MACE-MPA-0 (machine-learned potential) gives hexagonal sodium bismuthide (space group P63/mmc, #194) a cell volume per atom of 31.6 Å³/atom.

WC gives Ba3CaF4Cl4 (space group I4mm, #107) (remark: doubtful) a hole effective mass m_h* harmonically averaged over directions of 1.481 m0.

r2SCAN gives As substituting for Si (site 4 of 5) in Si5C3 (space group Pm) (1 in 20) a substitutional energy of 0.78 eV.

SevenNet-l3i5 (machine-learned potential) predicts that a Sb substitutional on Sn (Sb_Sn) in Sn2GeSiO8 (space group Cmmm, #65) (1-in-4 replacement) has a substitutional energy of 1.42 eV.

PET-MAD-S 1.6 (machine-learned potential) gives Ge3CSi12 (space group R3) an E_f of 0.30 eV atom⁻¹.

HSE06@PBE gives the hafnium zirconium tin oxide HfZr2SnO8 (space group I-4, #82) a calculated electronic band gap of 5.53 eV.

PBE+D3(BJ) gives a two-dimensional structure of Mo2V2Se3Te5 (space group Pm, #6) (layer number N = 1) a N(E) within ~0.2 eV of E_F of 0.498 states/eV per atom.

HSE06@PBE predicts that the (11-20) surface plane of MgSnSSe (space group R3m, #160) (t_film = 7.8 Å) has a calculated E_g (direct) of 1.969 eV.

PBEsol predicts that a neutral Ge interstitial in GeSi7 (space group R3) (32-atom cell) has a N(E) within ~0.4 eV of E_F of 0.243 states/eV per atom.

r2SCAN predicts that the hafnium titanium vanadium oxide HfTiV2O8 (space group Cm, #8) has an E_f of -3.05 eV atom⁻¹.

PBEsol predicts that calcium magnesium silicide (space group P-6m2, #187) has a N(E) within ~0.2 eV of E_F of 0.487 states/eV per atom and a ⟨v_F⟩ of 5.847 10⁵ m/s.

MACE-MPA-0+D3(BJ) (machine-learned potential) predicts that a neutral N-site vacancy (V_N) (next to 6 Sc) in scandium gallium nitride Sc2GaN3 (space group P-3m1, #164) (24-atom supercell under -0.5% (0001) biaxial strain ({111} of the parent cubic lattice), pure-element chemical potentials) has a formation enthalpy of 4.29 eV.

LDA predicts that a neutral Si-site vacancy (V_Si) in stishovite (silica) (space group P42/mnm, #136) (24 atoms/cell) (remark: doubtful: the moment doesn't fit the electron count, so bands are partly filled on this k-mesh) has a cell spin magnetic moment of 2.971 μB and a max. atomic spin moment m_s of 0.475 μB.

HSEsol predicts that the (0001) surface plane of A-type lutetia (t_film = 11.4 Å) has a calculated electronic band gap of 5.28 eV. When bulk Lu2O3 (cubic, Ia-3) is measured, the band gap is 5.8 eV.

rev-vdW-DF2 predicts that a two-dimensional structure of ordered ZrS0.5Se1.5 (space group Cm, #8) (layer number N = 1) has an E_f of -1.37 eV atom⁻¹.

r2SCAN gives the (1 0 0) surface plane of rhodium iridium oxide RhIrO4 (space group Cmmm, #65) (t_film = 9.6 Å) a work function φ of 6.50 eV.